Simulation summary

* AlB₂ in P6/mmm: CHGNet 0.3.0 (machine-learned potential) cell volume per atom 8.5 A^3/atom
* Mg2ZnCdSSe3 in Cm, 1 + 1 superlattice: HSE06 cell volume per atom 25.2 A^3/atom
* Sr₂InSi in Amm2: r2SCAN-L cell volume per atom 31.9 A^3/atom
* InSnCu2 in P-3m1, 2 + 2 superlattice: r2SCAN cell volume per atom 18.5 A^3/atom
* VCrPt₂ in P4/mmm, (1+1) SL: PBEsol cell volume per atom 13.5 A^3/atom
* K₂AlInSb₂ in Cm, (3+3) SL: HSE06 cell volume per atom 34.9 A^3/atom
* Zr₂HfGeO₈ in I4̄, (1+1) SL: LDA cell volume per atom 10.6 A^3/atom
* Ta₅V₅Ru₂ in Pmma, (2+2) SL: PBEsol cell volume per atom 14.9 A^3/atom
* Sr₂Ni₄GaGe in Pmm2, (1+1) SL: r2SCAN cell volume per atom 19.2 A^3/atom
* Ti4WRu3 in P4/mmm: PET-MAD-S 1.6 (machine-learned potential) cell volume per atom 14.9 A^3/atom
* Ti₂CrWMn₂ in P4mm, (1+1) SL: optB86b-vdW cell volume per atom 13.2 A^3/atom
* OsRuN₄ in Pmn2₁, (2+2) SL: PET-OMat-S (machine-learned potential) cell volume per atom 9.2 A^3/atom